r²SCAN+rVV10 run on a-Al2O3 with a surface OH coverage of 7.2 per nm², reaction Si(nPr)Cl3 → SiC3H7Cl2* + Cl* (Si(nPr)Cl3 = trichloro(propyl)silane), in-plane cell area 1.11 nm² (remark: this method missed its lab check on barriers; includes a surface proton's move; one patch of a glass that a learned potential made; the slab has a lower form) finished: activation energy E_a referenced to the adsorbed state = 0.55 eV
r²SCAN on HSE06 geometries run on quartz (silicon(IV) oxide) in P3_221, complex formed by substitutional germanium on the silicon site and substitutional carbon on the oxygen site (GeSi–CO), charge 0, spin 1, about C1 symmetry, nucleus: O with 2 Si at 1.61 to 1.62 Å, 2.78 Å from the atom with the most spin finished: ¹⁷O nuclear quadrupole coupling e²Qq/h = -4.92 MHz, spin density integrated over the atom's Voronoi cell = 0.033 electrons